DFT results

compound & space group & method & formation energy from the elements [eV atom⁻¹] \\
\hline
Be2MgP2 & #164 & PBEsol & -0.50 \\